DFT results

formula	space group	case	method	remark	result
reaction Ru(cod)(CO)3* → Ru(CO)3* + cod* on Ru(0001) precovered with 10.1 H per nm²	-	1.59 nm² cell, cod: 1,5-cyclooctadiene	harmonic transition-state theory on r2SCAN+rVV10//rev-vdW-DF2	the same calculation in rev-vdW-DF2 missed its lab check on clean surfaces' barriers; the search may have missed a lower arrangement of the layer; only an estimate, as no saddle converged; may be too fast, as any rise to the separated fragments isn't counted	base-10 logarithm of the reaction probability per incident gas molecule at 300 °C, if not blocked by the layer 0.0
bare β-Si3N4(0001)	-	F atom (bonded to C, and to Si of the surface) of intact adsorbed octafluorocyclobutane, coverage 0.67 per nm²	PBEsol ΔSCF on r2SCAN+rVV10 geometries	not checked against measurements; the surface is metastable, as it has a lower form; at best metastable, as a reacted form is lower	F 1s core-level shift (CLS) from the line of F bound to C in gas-phase C4F8 0.01 eV
monoclinic (P21/c) HfO2 with Lu on 6.25% of the cation sites and compensating vacancies on 1.56% of the O sites	-	clamped to the polar phase's (001) plane at +2% biaxial strain, in its own lowest orientation, one quasi-random Hf30Lu2O63 cell	r2SCAN+rVV10	-	average Born effective charge of Lu 3.78 e; average Born effective charge of Hf 5.11 e; average Born effective charge of O -2.55 e
single Bi atom adsorbed on Rh(110)	-	-	transition-state theory on PBEsol	the same calculation in r2SCAN+rVV10 missed its lab check on barriers; the prefactor is assumed, and may be tenfold off	surface exchange rate per path for the adatom at 25 °C 5.7e-09 s⁻¹; surface exchange rate per path for the adatom at 100 °C 6.9e-05 s⁻¹; surface exchange rate per path for the adatom at 250 °C 3.1 s⁻¹; surface exchange rate per path for the adatom at 400 °C 1200 s⁻¹
Pd2Al3	P-3m1, trigonal	unsupported 3-nm-thick nanosheet with (10-10) faces, made, 25 atomic layers, symmetric Al termination	PBEsol on rescaled r2SCAN geometries	this method missed its lab check on elements' work functions	workfunction ϕ 4.03 eV
gas-phase reaction [Ga(CF3)3]2 → 2 Ga(CF3)3	-	-	a collision-limit estimate on r2SCAN-D4//PBE0-D3(BJ)	not checked against measurements	log₁₀ of the upper-bound high-pressure-limit rate coefficient in s⁻¹ at 200 °C 9.2; log₁₀ of the upper-bound high-pressure-limit rate coefficient in s⁻¹ at 300 °C 10.9; log₁₀ of the upper-bound high-pressure-limit rate coefficient in s⁻¹ at 400 °C 12.2
polar Pca2₁ phase of ZrO2 with 3.12 cat.% Sc and 3.12 cat.% V	-	zero stress, single Zr30ScVO64 SQS cell, homogeneous polarization switching with polar and spacer layers interchanged	r2SCAN+rVV10	this method missed its lab check; real films switch at far lower fields	intrinsic Ec from the steepest slope of the path (forward) 8.6 MV/cm; Ec (intrinsic, max. path slope, backward) 8.5 MV/cm
isolated neutral Tc–Re atom pair	-	lowest state found, referenced to the free atoms	scalar-relativistic PBE0	not checked against measurements; lacks spin-orbit coupling, which matters here	interatomic potential at 1.8 Å -1.253 eV; interatomic potential at 2 Å -2.131 eV
fluorinated monoclinic HfO2(-111), with 18.3 F per nm²	-	Sn atom (bonded to 4 N) of intact adsorbed Sn(NMe2)4, coverage 0.76 per nm²	PBEsol ΔSCF on r2SCAN+rVV10 geometries	its lab check passed, but had no case like this; the surface is metastable, as it has a lower form; its calibration, in a metal, may not carry over; a bond of the surface opens	EB(Sn 3d5/2) (adsorbate-free surface E_vac = 0, calibrated to one experimental line) 493.86 eV
4H-silicon carbide	-	pair made of a Sc dopant on a Si site and an As dopant on a Si site, 4H polytype, charge 0, on the Si site with 4 C at 1.89 to 1.90 Å and the Si site with 4 C at 1.88 to 1.89 Å, atom: C with 2 Si at 1.85 Å, 1 As at 1.88 Å and 1 Sc at 2.17 Å, 1.9 Å from the defect	PBEsol ΔSCF on r2SCAN geometries	such values missed their lab check	C 1s XPS chemical shift vs. the equivalent site in the defect-free crystal -0.14 eV; ΔEB(C 1s) relative to the perfect-crystal C site average -0.12 eV
the aqueous cleavage of the Si-O bond of Si(OH)2F-OH by F⁻	-	3 further explicit waters, etchant at 1 mol/L, associative path	PBE0-D3(BJ)/SMD//B3LYP-D4	this method missed its lab check; the change with temperature is unreliable	log₁₀(k_TST/s⁻¹) per bond (80 °C, [etchant] = 1 M) 0.3
amorphous gallium zinc oxide with an atomic Ga:Zn ratio of 1:2	-	Ga atom (neighbours O at 1.83, 1.85, 1.86 and 2.01 Å; nearest metal Zn at 3.15 Å; 3.86 Å from the defect) at an O vacancy (charge +2; the missing O was bonded to 1 Ga and 2 Zn; nearest metals Ga at 1.9 Å, Zn at 2.6 Å, Zn at 3.0 Å, Ga at 3.0 Å and Zn at 3.6 Å)	LAK on r2SCAN geometries	such values missed their lab check; a learned potential made the glass	NQCC C_Q for Ga-71 25.1 MHz; electric field gradient asymmetry parameter 0.31